Calculated properties

At the r2SCAN shifted to the HSE06 gap level, Li2GeF6 (P321) shows a static refractive index n(0) of 1.41, a high-frequency dielectric constant ε∞ of 2.00, a n(589 nm) of 1.42, a birefringence Δn at long wavelengths of 0.010, a birefringence at 589 nm of 0.010 and an Abbe coefficient of 120.

According to r2SCAN+U+rVV10, Na5CrBr8 (Cmmm) has an energy above the hull (EAH) of 21 meV atom⁻¹ and a crystal density of 3.44 g/cm^3.

According to r2SCAN+rVV10, Cs2AgAt5 (Fmmm) has a calculated minimum vertical gap between the valence and conduction bands of 1.14 eV, a calculated band gap including spin-orbit coupling of 0.86 eV and a calculated smallest same-k valence-to-conduction gap with SOC of 0.86 eV.

At the r2SCAN+rVV10 level, hexagonal Rb3Sb shows a bulk modulus K of 12 GPa.

At the DFT-r2SCAN level, the 119Sn Mössbauer spectrum of Ba2Ag3In4Sn (P-4m2) shows a Sn isomer shift relative to CaSnO3 or SnO2 of 2.14 mm/s, a nuclear quadrupole splitting of Sn of 0.83 mm/s, a zz component of the Sn electric-field-gradient tensor in its principal axis system of -9.98 ×10²¹ V/m² and a Sn quadrupolar asymmetry parameter ηQ of 0.00.

According to DFT-r2SCAN, Y3Ir3In2Sn (Amm2) has a volume-specific absorption cross-section σ_abs/V of a small sphere in H₂O (400–700 nm) of 15 μm²/μm³ and a volume-specific absorption cross-section σ_abs/V of a small sphere in H₂O (700–1350 nm) of 6.3 μm²/μm³.

At the DFT-r2SCAN level, HfTiCuAu (P4mm) shows a shear modulus of elasticity of 65.9 GPa, a Young's modulus of 172 GPa, a Poisson coefficient of 0.31, a crystal density of 12.1 g/cm^3, a bulk modulus under hydrostatic loading of 147 GPa and a universal anisotropy of 0.59.

According to r2SCAN+rVV10, Rb3CuS2 (R-3c) has a shear modulus of elasticity of 7.0 GPa, a Young's modulus of 19.0 GPa, a Poisson coefficient of 0.35, a crystal density of 3.17 g/cm^3, a bulk modulus under hydrostatic loading of 21.2 GPa and a universal anisotropy of 0.23.